{"formula": "MoN", "sg": "Pnma", "case": "P migration by the interstitial mechanism, at rest P takes a site of N and pushes that atom out, in the fastest direction, along [001], under 1 bar of P2, as if the solution stayed dilute and no compound formed", "xc": "PBEsol + harmonic transition-state theory on rescaled r²SCAN geometries and vibrations", "remark": "not checked against measurements; the defect's cell may have distorted, which slightly raises its energy; the small cell strains the interstitial, raising its energy; the small cell strains the saddle, raising its energy; one saddle of the network is mostly a move of host atoms, with an assumed prefactor; a lower path may have been missed; reaching this path from the most stable site may cost more", "log10 permeability in atoms/(m·s) at 100 °C": -75.7, "log10 permeability in atoms/(m·s) at 400 °C": -34.2, "log10 permeability in atoms/(m·s) at 800 °C": -14.9}
{"formula": "cobalt disilicide", "sg": "Fm-3m, cubic", "case": "migration of the fluorine interstitial, in 1 bar HF + 1 bar H2, dilute limit assumed, compound phases excluded", "xc": "r²SCAN+rVV10 + harmonic transition-state theory on rescaled r²SCAN geometries and vibrations", "remark": "not checked against measurements; reaching this path from the most stable site may cost more", "log10 permeability in atoms/(m·s) at 100 °C": -30.6, "log10 permeability in atoms/(m·s) at 400 °C": -8.9, "log10 permeability in atoms/(m·s) at 800 °C": 1.3}